Computed values

crystal, space group, system, method, result, observed
rutile zinc fluoride, -, "point defect Cu_Zn, 1/8 substitution", DFT (r2SCAN), cell parameter a 4.689 Å; lattice parameter c 3.152 Å; average bond length at the dopant site (6 nearest neighbors) 2.035 Å; volumetric strain based on volume per atom -0.306 %, -
monoclinic Te5Se, "C2, monoclinic", "point defect Bi_Se, 1/6 substitution", DFT (r2SCAN), cell parameter a 14.03 Å; length of lattice vector b 4.634 Å; lattice parameter c 7.901 Å; average bond length at the dopant site (2 nearest neighbors) 2.952 Å; volumetric strain based on volume per atom -0.461 %, -
orthorhombic dinickel silicide (Ni2Si), "Fmmm, orthorhombic", -, DFT (PBEsol), cell parameter a 3.909 Å; length of lattice vector b 3.906 Å; lattice parameter c 8.323 Å; D_calc 7.602 g/cc; average nearest-neighbor distance ⟨dNN⟩ 2.330 Å; average distance from Ni to its 14 nearest neighbors 2.569 Å, "Ni2Si (orthorhombic, Pnma): density 7.4 g/cm³ (298 K)"
molybdenum (Mo), -, "(001)-cut slab, film thickness ~11 Å", DFT (PBEsol), cell parameter a 3.128 Å; average nearest-neighbor distance ⟨dNN⟩ 2.653 Å; out-of-plane distance between the outermost atoms 9.092 Å, -
tetragonal Ga4Sb3Bi, "P-4m2, tetragonal", "point defect Si_Ga (next to 2 Bi and 2 Sb), 1/16 substitution", DFT (PBE), cell parameter a 4.488 Å; lattice parameter c 12.31 Å; average bond length at the dopant site (4 nearest neighbors) 2.703 Å; volumetric strain based on volume per atom 0.251 %, -
indium arsenide (InAs), -, -, DFT (PBEsol), cell parameter a 6.087 Å, a = 6.06 Å (cubic)
trigonal ordered Si0.5Ge0.5, "P3m1, trigonal", "point defect Sb_Si (site 3 of 6), 1/18 substitution", DFT (LDA), cell parameter a 3.921 Å; lattice parameter c 19.14 Å; average bond length at the dopant site (4 nearest neighbors) 2.576 Å; volumetric strain based on volume per atom 1.394 %, -
monoclinic Al2B3As5, "Cm, monoclinic", "point defect C_As (site 4 of 5), 1/15 substitution", DFT (PBEsol), cell parameter a 6.112 Å; length of lattice vector b 3.529 Å; lattice parameter c 15.27 Å; average bond length at the dopant site (4 nearest neighbors) 1.799 Å; volumetric strain based on volume per atom -4.949 %, -